Compound & Symmetry & Theory & Result \\
\hline
AuPd$_{3}$YB & P6/mmm, #191 & r²SCAN & states at the Fermi level 0.37 per eV per atom \\
LaI$_{2}$Cl & Cmcm, #63 & r2SCAN+rVV10 & mean electron mass 2.70 electron masses \\
AuYLa & Amm2, #38 & r²SCAN & bulk modulus 56 GPa \\
NpAuNa$_{2}$O$_{6}$ & C2/m, #12 & r²SCAN & electron density of states mass 5.8 m_e; effective density of conduction states at 300 K 3.5e+20 per cm³; distance to the next conduction band 0.00 eV; hole mass 2.2 m_e; hole density of states mass 5.3 m_e; effective density of valence states at 300 K 3e+20 per cm³ \\